Calculated properties

At the r2SCAN's bands fitted to HSE06's (with spin-orbit coupling) level, LiCuAl2Te4 [I-4] shows an Eg used (HSE06+SOC) of 2.42 eV.
According to r2SCAN's bands fitted to HSE06's (with spin-orbit coupling), As2Te2Se [R-3m] (temperature: 900, bands: hse06, carriers: holes, doping: 19) has an Eg used (HSE06+SOC) of 0.64 eV.
According to r2SCAN's bands fitted to HSE06's (with spin-orbit coupling), Ag2GaBS4 [I-4] (temperature: 600, bands: hse06, carriers: electrons, doping: 19) has an Eg used (HSE06+SOC) of 2.80 eV.
At the r2SCAN's bands fitted to HSE06's (with spin-orbit coupling) level, BaP4Te2 [Pnma] shows an Eg used (HSE06+SOC) of 1.64 eV.
At the r2SCAN's bands fitted to HSE06's (with spin-orbit coupling) level, TiGe2O6 [C2/c] shows an Eg used (HSE06+SOC) of 5.10 eV.
At the r2SCAN's bands fitted to HSE06's (with spin-orbit coupling) level, lanthanum diphosphide [Cc] shows an Eg used (HSE06+SOC) of 1.02 eV.
According to r2SCAN's bands fitted to HSE06's (with spin-orbit coupling), AgCd2InS4 [Pmn21] (temperature: 600, bands: hse06, carriers: holes, doping: 19) has an Eg used (HSE06+SOC) of 1.89 eV.
According to r2SCAN's bands fitted to HSE06's (with spin-orbit coupling), SrLa2Te4 [I-42d] has an Eg used (HSE06+SOC) of 1.60 eV.
According to r2SCAN's bands fitted to HSE06's (with spin-orbit coupling), MgBeSn2P4 [I-4] has an Eg used (HSE06+SOC) of 1.87 eV.
At the r2SCAN's bands fitted to HSE06's (with spin-orbit coupling) level, Bi2GeTe4 [R-3m] shows an Eg used (HSE06+SOC) of 0.07 eV.
At the r2SCAN's bands fitted to HSE06's (with spin-orbit coupling) level, ordered GeSe0.5S0.5 [P21/m] shows an Eg used (HSE06+SOC) of 1.52 eV.
At the r2SCAN's bands fitted to HSE06's (with spin-orbit coupling) level, Cu2ZnGeTe2S2 [P1] (temperature: 300, bands: hse06, carriers: electrons, doping: 19) shows an Eg used (HSE06+SOC) of 1.27 eV.
At the r2SCAN's bands fitted to HSE06's (with spin-orbit coupling) level, magnesium indium telluride [I-4] shows an Eg used (HSE06+SOC) of 1.74 eV.
At the r2SCAN's bands fitted to HSE06's (with spin-orbit coupling) level, KInTe2 [I4/mcm] shows an Eg used (HSE06+SOC) of 1.58 eV.
According to r2SCAN's bands fitted to HSE06's (with spin-orbit coupling), SiSe [Cmc21] has an Eg used (HSE06+SOC) of 0.90 eV.
At the r2SCAN's bands fitted to HSE06's (with spin-orbit coupling) level, CuHg2AlTe4 [I-4] (temperature: 900, bands: hse06, carriers: electrons, doping: 19) shows an Eg used (HSE06+SOC) of 0.80 eV.
At the r2SCAN's bands fitted to HSE06's (with spin-orbit coupling) level, InSbS3 [Pnma] shows an Eg used (HSE06+SOC) of 2.00 eV.
According to r2SCAN's bands fitted to HSE06's (with spin-orbit coupling), Ga2GeTe [I-42d] has an Eg used (HSE06+SOC) of 1.14 eV.
At the r2SCAN's bands fitted to HSE06's (with spin-orbit coupling) level, CuBe2GaTe4 [I-42m] shows an Eg used (HSE06+SOC) of 1.29 eV.
According to r2SCAN's bands fitted to HSE06's (with spin-orbit coupling), ScInS3 [Cmc21] has an Eg used (HSE06+SOC) of 2.60 eV.
According to r2SCAN's bands fitted to HSE06's (with spin-orbit coupling), InSe2 [C2/m] has an Eg used (HSE06+SOC) of 0.87 eV.
At the r2SCAN's bands fitted to HSE06's (with spin-orbit coupling) level, KZn4P3 [R-3m] shows an Eg used (HSE06+SOC) of 1.14 eV.
According to r2SCAN's bands fitted to HSE06's (with spin-orbit coupling), Bi3AlS6 [Cmc21] has an Eg used (HSE06+SOC) of 1.53 eV.
According to r2SCAN's bands fitted to HSE06's (with spin-orbit coupling), orthorhombic CZGS has an Eg used (HSE06+SOC) of 1.77 eV.